compound & symmetry & method & remark & mixing energy relative to Sc6IrTe2 and Sc6IrSe2 in the P-62m structure [meV/atom] \\
\hline
IrSc6TeSe & P-62c & rVV10 & doubtful: it includes the strain energy of another functional's geometry & 9.524 \\